Task: estimate the r2SCAN+rVV10 result for PbH4 (C2/c, #15) (2 GPa).
Answer: V/N 12.3 Å³ per atom